Relaxed structures from a DFT study of CF4 adsorbed on a free monolayer of WS2

They can include metastable forms and reference structures, such as a clean host or a free molecule. Learned potentials proposed many of the starting structures, and made any amorphous part.

A slab (CF4S32W16), relaxed in r2SCAN+rVV10 with the first atom held:
53
Lattice="12.6823 0 0 -6.3411 10.9832 0 0 0 20" pbc="T T F"
S 1.585 0.915 5
S 4.756 0.914 5.001
S 7.926 0.914 5.001
S 11.096 0.915 5
S 0 3.661 5.002
S 3.17 3.661 5.001
S 6.341 3.66 5.002
S 9.511 3.661 5.001
S -1.585 6.406 5.003
S 1.585 6.406 5.003
S 4.755 6.406 5.001
S 7.927 6.406 5.001
S -3.17 9.152 5.001
S 0 9.152 5.003
S 3.169 9.152 5.001
S 6.341 9.152 5
W 0 1.83 6.562
W 3.171 1.83 6.562
W 6.341 1.83 6.564
W 9.511 1.83 6.562
W -1.586 4.575 6.564
W 1.585 4.575 6.564
W 4.755 4.576 6.564
W 7.926 4.576 6.564
W -3.171 7.322 6.564
W 0 7.321 6.565
W 3.17 7.322 6.564
W 6.341 7.321 6.562
W -4.756 10.067 6.562
W -1.586 10.067 6.564
W 1.585 10.067 6.564
W 4.755 10.067 6.562
S 1.586 0.915 8.123
S 4.755 0.915 8.126
S 7.926 0.915 8.126
S 11.096 0.915 8.123
S 0 3.659 8.127
S 3.17 3.66 8.126
S 6.341 3.66 8.126
S 9.511 3.66 8.126
S -1.586 6.406 8.127
S 1.585 6.406 8.127
S 4.756 6.406 8.126
S 7.925 6.406 8.126
S -3.172 9.153 8.127
S 0 9.152 8.127
S 3.171 9.153 8.127
S 6.341 9.151 8.123
F 0.022 1.257 11.155
F -5.258 10.355 11.164
F 5.262 10.379 11.177
C 0.011 0.012 11.606
F 0.019 0.022 12.93

A slab (CF4S32W16), relaxed in r2SCAN+rVV10 with the first atom held:
53
Lattice="12.6823 0 0 -6.3411 10.9832 0 0 0 20" pbc="T T F"
S 1.585 0.915 5
S 4.755 0.917 4.998
S 7.927 0.917 4.998
S 11.097 0.915 5
S 0 3.66 5
S 3.17 3.661 5
S 6.341 3.661 5
S 9.511 3.66 5
S -1.587 6.405 4.998
S 1.586 6.405 4.998
S 4.756 6.406 5
S 7.926 6.406 5
S -3.173 9.152 4.998
S 0 9.152 4.995
S 3.172 9.152 4.998
S 6.341 9.152 5
W 0 1.83 6.563
W 3.171 1.83 6.562
W 6.341 1.83 6.561
W 9.511 1.83 6.562
W -1.586 4.576 6.562
W 1.585 4.576 6.562
W 4.755 4.576 6.563
W 7.926 4.576 6.563
W -3.171 7.322 6.561
W 0 7.32 6.558
W 3.17 7.322 6.561
W 6.341 7.322 6.563
W -4.756 10.067 6.562
W -1.587 10.068 6.558
W 1.586 10.068 6.558
W 4.756 10.067 6.562
S 1.585 0.915 8.125
S 4.756 0.913 8.124
S 7.925 0.913 8.124
S 11.096 0.915 8.125
S 0 3.661 8.125
S 3.17 3.66 8.125
S 6.341 3.66 8.124
S 9.512 3.66 8.125
S -1.585 6.408 8.123
S 1.584 6.408 8.124
S 4.755 6.407 8.124
S 7.927 6.407 8.124
S -3.169 9.152 8.124
S 0 9.152 8.112
S 3.168 9.153 8.124
S 6.341 9.152 8.125
F -0.137 7.919 11.213
F 1.046 9.731 11.226
F -1.114 9.85 11.182
C -0.077 9.169 11.647
F -0.104 9.178 12.97

A slab (CF4S32W16), relaxed in r2SCAN+rVV10 with the first atom held:
53
Lattice="12.6823 0 0 -6.3411 10.9832 0 0 0 20" pbc="T T F"
S 1.585 0.915 5
S 4.754 0.917 5.002
S 7.924 0.917 5.002
S 11.094 0.916 5
S -0.002 3.662 4.997
S 3.17 3.662 5.001
S 6.339 3.662 5.003
S 9.508 3.662 5
S -1.588 6.41 5
S 1.584 6.41 5
S 4.754 6.408 5.002
S 7.924 6.408 5.002
S -3.172 9.154 5.002
S -0.002 9.155 5.002
S 3.169 9.155 5.002
S 6.339 9.154 5.002
W -0.002 1.831 6.56
W 3.168 1.832 6.564
W 6.339 1.832 6.565
W 9.51 1.832 6.563
W -1.588 4.578 6.559
W 1.584 4.579 6.56
W 4.753 4.577 6.565
W 7.925 4.577 6.564
W -3.172 7.323 6.564
W -0.002 7.323 6.563
W 3.169 7.324 6.563
W 6.339 7.323 6.565
W -4.758 10.069 6.564
W -1.587 10.069 6.564
W 1.584 10.069 6.564
W 4.754 10.07 6.564
S 1.583 0.917 8.125
S 4.753 0.917 8.127
S 7.925 0.917 8.127
S 11.097 0.918 8.126
S -0.003 3.663 8.115
S 3.166 3.663 8.127
S 6.339 3.663 8.127
S 9.511 3.663 8.126
S -1.586 6.406 8.126
S 1.583 6.408 8.125
S 4.753 6.408 8.127
S 7.925 6.408 8.127
S -3.173 9.154 8.127
S -0.002 9.153 8.126
S 3.169 9.154 8.126
S 6.339 9.154 8.126
F 0.923 4.748 11.14
F 0.85 2.586 11.159
F -0.978 3.732 11.332
C 0.308 3.691 11.649
F 0.437 3.698 12.966

A slab (CF4S32W16), relaxed in r2SCAN+rVV10 with the first atom held:
53
Lattice="12.6823 0 0 -6.3411 10.9832 0 0 0 20" pbc="T T F"
S 1.585 0.915 5
S 4.755 0.914 5
S 7.926 0.915 5
S 11.096 0.915 4.999
S 0 3.66 4.999
S 3.17 3.66 5
S 6.34 3.66 4.998
S 9.512 3.66 4.998
S -1.585 6.406 4.998
S 1.585 6.406 4.999
S 4.755 6.406 4.998
S 7.926 6.407 4.997
S -3.171 9.153 4.999
S -0.001 9.152 5
S 3.169 9.152 4.999
S 6.341 9.153 4.998
W -0.001 1.83 6.562
W 3.17 1.83 6.562
W 6.341 1.83 6.562
W 9.511 1.83 6.562
W -1.585 4.576 6.561
W 1.585 4.576 6.562
W 4.756 4.576 6.561
W 7.926 4.574 6.558
W -3.17 7.322 6.56
W 0 7.321 6.561
W 3.17 7.322 6.562
W 6.34 7.322 6.559
W -4.756 10.067 6.561
W -1.586 10.067 6.562
W 1.585 10.067 6.562
W 4.755 10.068 6.56
S 1.585 0.914 8.124
S 4.755 0.915 8.125
S 7.926 0.915 8.124
S 11.096 0.915 8.124
S -0.001 3.661 8.124
S 3.171 3.661 8.124
S 6.342 3.662 8.124
S 9.511 3.662 8.123
S -1.585 6.406 8.123
S 1.585 6.406 8.124
S 4.757 6.407 8.124
S 7.925 6.405 8.116
S -3.172 9.151 8.124
S 0 9.152 8.124
S 3.171 9.152 8.124
S 6.34 9.152 8.122
F -3.234 6.941 11.083
F 7.53 7.941 11.09
F 7.643 5.815 11.471
C 8.25 6.978 11.646
F 8.38 7.218 12.941
